{"formula": "amorphous indium gallium zinc oxide with an atomic ratio of In:Ga:Zn = 10:1:1", "case": "In atom (with a share of the trapped electrons; neighbours O at 2.04, 2.17, 2.27, 2.39 and 2.56 Å; nearest metal Ga at 2.90 Å; 1.94 Å from the defect) at an O vacancy (charge 0; the missing O was bonded to 3 In and 1 Ga; nearest metals Ga at 1.7 Å, In at 1.9 Å, In at 2.4 Å, In at 2.9 Å and In at 3.5 Å)", "xc": "r2SCAN", "remark": "a learned potential made the glass", "gain of s electrons in the atom's sphere (relative to the same atom without the defect)": 0.06}
{"formula": "amorphous In-Ga mixed oxide with a molar In-to-Ga ratio of 1:5", "case": "Ga atom (with a share of the trapped electrons; neighbours O at 1.86, 1.90 and 1.96 Å; nearest metal Ga at 2.62 Å; 1.41 Å from the defect) at an O vacancy (charge 0; the missing O was bonded to 1 In and 2 Ga; nearest metals Ga at 1.3 Å, Ga at 1.4 Å, In at 2.6 Å, Ga at 3.3 Å and In at 3.7 Å)", "xc": "r2SCAN", "remark": "a learned potential made the glass", "gain of s electrons in the atom's sphere (relative to the same atom without the defect)": 0.09}
{"formula": "amorphous indium gallium zinc oxide with an atomic ratio of In:Ga:Zn = 2:3:1", "case": "In atom (with a share of the trapped electrons; neighbours O at 2.13, 2.13, 2.18 and 2.54 Å; nearest metal Ga at 2.62 Å; 1.84 Å from the defect) at an O vacancy holding one H (charge -1; as H on metal; the missing O was bonded to 1 In and 2 Ga; nearest metals Ga at 1.7 Å, In at 1.8 Å, Ga at 2.1 Å, Ga at 3.0 Å and Ga at 3.5 Å)", "xc": "r2SCAN", "remark": "a learned potential made the glass; the structure isn't a minimum in HSE06; metals trap two of the electrons, and in HSE06 such forms are almost never as stable as charge +1; includes a lasting rearrangement of the glass", "gain of s electrons in the atom's sphere (relative to the same atom without the defect)": 0.15}
{"formula": "amorphous indium gallium zinc oxide with an atomic ratio of In:Ga:Zn = 2:1:2", "case": "In atom (with a share of the trapped electrons; neighbours O at 2.07, 2.22, 2.27 and 2.46 Å; nearest metal In at 2.87 Å; 2.97 Å from the defect) at interstitial H (charge -1; as a hydroxyl; nearest metals Zn at 2.5 Å, In at 2.8 Å, In at 3.0 Å, In at 3.1 Å and Zn at 3.2 Å)", "xc": "r2SCAN", "remark": "a learned potential made the glass; metals trap two of the electrons, and in HSE06 such forms are almost never as stable as charge +1", "gain of s electrons in the atom's sphere (relative to the same atom without the defect)": 0.12}